Computed values

Crystal & Space group & Functional & Field gradient Vzz (S) [×10²¹ V/m²] & Field gradient's asymmetry (S) & Quadrupole coupling size (S) [MHz] & Highest NQR line (S) [MHz] \\
\hline
Y$_4$N$_2$SeS$_2$ & C2/m & r2SCAN & 0.74 & 0.83 & 1.25 & 0.692 \\